First-principles data

Q: What does r2SCAN+rVV10 give for the band of the antisymmetric N-H stretch of weakly hydrogen-bonded NH2 bonded to Si (7 modes per cell) at the reacting site before the step N-H* + HfI4 → N-HfI3* + HI on β-Si3N4(0001) with 6.0 NH2 and 6.0 NH per nm² (1.5 nm² cell) (remark: such values missed their lab check in r2SCAN+rVV10; rough for a hydrogen-bonded group)?
A: The anharmonicity-corrected wavenumber (Morse model) is 3441 1/cm.

Q: What does r2SCAN+rVV10 give for the band of the O-H stretch of weakly hydrogen-bonded OH bonded to Si (the higher in wavenumber of 2 such; 2 modes per cell) at the reacting site before the step O-H* + SiMe2(NMe2)2 → O-SiMe2(NMe2)* + HNMe2 on (101)-oriented alpha-cristobalite SiO2 with 4.9 Q3 Si-OH surface sites per nm² (1.6 nm² cell) (remark: such values missed their lab check in r2SCAN+rVV10; rough for a hydrogen-bonded group)?
A: The anharmonicity-corrected wavenumber (Morse model) is 3582 1/cm.

Q: What does r2SCAN+rVV10 give for the band of the O-H stretch of weakly hydrogen-bonded OH bonded to Al (3 modes per cell) at the reacting site before the step O-H* + SiMe3(NMe2) → O-SiMe3* + HNMe2 on AlN(10-10) with OH and H coadsorbed one per site on all first-layer Al and N atoms respectively (0.9 nm² cell) (remark: rough for a hydrogen-bonded group)?
A: The anharmonicity-corrected wavenumber (Morse model) is 3559 1/cm.

Q: What does r2SCAN+rVV10 give for the band of the O-H stretch of weakly hydrogen-bonded OH bonded to two Zn (one mode per cell) at the reacting site after the step O-H* + SiH3(NiPr2) → O-SiH3* + HNiPr2 on a-InGaZnO4 terminated by OH at an areal density of 6.9 nm⁻² (1.2 nm² cell) (remark: such values missed their lab check in r2SCAN+rVV10; one small patch, and a learned potential made the glass; the product may have lower forms; rough for a hydrogen-bonded group)?
A: The anharmonicity-corrected wavenumber (Morse model) is 3497 1/cm.

Task: estimate the r2SCAN+rVV10 result for the band of the O-H stretch of weakly hydrogen-bonded OH bonded to two Hf (the higher in wavenumber of 2 such; 2 modes per cell) at the reacting site after the step O-H* + HfCl4 → O-HfCl3* + HCl on a-HfO2 terminated by OH at an areal density of 6.7 nm⁻² (1.2 nm² cell) (remark: such values missed their lab check in r2SCAN+rVV10; one small patch, and a learned potential made the glass; the product may have lower forms; rough for a hydrogen-bonded group).
Answer: anharmonicity-corrected wavenumber (Morse model) 3543 1/cm

Q: What does r2SCAN+rVV10 give for the band of the O-H stretch of weakly hydrogen-bonded OH bonded to two Al (one mode per cell) at the reacting site after the step O-H* + Hf(MeCp)2Me(OMe) → O-Hf(MeCp)2(OMe)* + CH4 on hydroxylated α-Al2O3(0001) (15.3 bridging OH/nm²) (1.4 nm² cell) (remark: such values missed their lab check in r2SCAN+rVV10; the product may have lower forms; rough for a hydrogen-bonded group)?
A: The anharmonicity-corrected wavenumber (Morse model) is 3610 1/cm.

Task: estimate the r2SCAN+rVV10 result for the band of the O-H stretch of weakly hydrogen-bonded OH bonded to Hf and three Mg (the higher in wavenumber of 2 such; one mode per cell) at the reacting site after the step O-H* + Hf(NMe2)4 → O-Hf(NMe2)3* + HNMe2 on hydroxylated MgO(111), with 13.1 bridging OH per nm² (0.9 nm² cell) (remark: such values missed their lab check in r2SCAN+rVV10; the product may have lower forms; rough for a hydrogen-bonded group).
Answer: anharmonicity-corrected wavenumber (Morse model) 3577 1/cm